| crystal | space group | case | method | result |
|---|---|---|---|---|
| triclinic Al$_{16}$P$_8$I$_{13}$Br$_{11}$ | P1 | - | r²SCAN | net magnetization 0.00 μB per atom |
| tetragonal SrAl$_2$Te$_4$ | I422 | substitutional rubidium on the strontium site (Rb$_\text{Sr}$) | the study of a defect (r2SCAN, against HSE06's band edges) | defect formation enthalpy at mid-gap E$_F$ under the growth conditions most favourable to the defect 0.01 eV |
| orthorhombic CrMn$_7$Si$_2$B$_3$ (001) | Pmmn | - | r²SCAN | N$_2$ adsorption energy ΔE$_{ads}$ in the molecular state from r2SCAN -0.80 eV |
| Mn3Fe3As2P | P-62m | - | r²SCAN | B$_0$ 158 GPa |
| tetragonal TlAlAs$_2$ | P$\bar{4}$m2 | - | HSE06 | calculated direct band gap 0.47 eV |
| SrCa3Zr16C12N8 | R-3m | - | r²SCAN | net magnetization 0.00 μB per atom |
| orthorhombic FeAsO$_3$ | Pnma | - | r2SCAN+U | D$_{calc}$ 5.44 g/cm3; ΔE vs. competing phases 130 meV per atom |
| trigonal ZnAl$_6$SiP$_8$ | P3m1 | - | HSE06 | calculated bandgap 1.57 eV |
| Y2Co2O7 | Fd-3m | - | HSE06 | calculated bandgap 2.14 eV |
| Ba8SnO6 | Cmcm | - | r²SCAN | calculated bandgap 0.00 eV |
| orthorhombic Sr$_2$VO$_4$I | Pbcm | start: r²SCAN | GW (G₀W₀@r2SCAN) | calculated bandgap 5.53 eV |
| triclinic Ca$_5$MgMn$_{11}$BeP$_{12}$ | P1 | - | r²SCAN | B$_0$ 66 GPa |
| Sc5PdGe2 | Cmcm | - | revTPSS | cell volume per atom 19.8 Å³ per atom |
| trigonal CsLa$_2$Te$_3$ | P$\bar{3}$m1 | - | r²SCAN | D$_{calc}$ 5.45 g/cm3; ΔE vs. competing phases 11 meV per atom; energy of cohesion 4.34 eV per atom; total DOS at the Fermi energy 0.36 per eV per atom |
| orthorhombic K$_2$C$_2$O$_4$ (potassium ethanedioate) | Pbam | - | HSE06 | calculated bandgap 4.39 eV |
| monoclinic PbMnF$_8$ | C2/m | - | HSE06 | calculated direct band gap 4.12 eV; calculated band-gap energy (incl. SOC) 4.12 eV |